compound; case; theory; remark; Arrhenius desorption energy E_des of the gaseous product, T = 250 °C [eV]; log10 A (s⁻¹) for desorption of the gaseous product at 250 °C; log10 k in s⁻¹ for the product desorption step at 250 °C
a-HfO2 with an OH site density of 6.7 sites/nm²; reaction Mo(cht)(CO)3 → Mo(cht)(CO)2* + CO (Mo(cht)(CO)3 = tricarbonyl(cycloheptatriene)molybdenum), cell footprint 1.19 nm², gas pressure set to 10 Pa; transition-state theory on r2SCAN+rVV10; "not checked against measurements; one patch of a glass that a learned potential made"; 0.16; 13.9; 12.4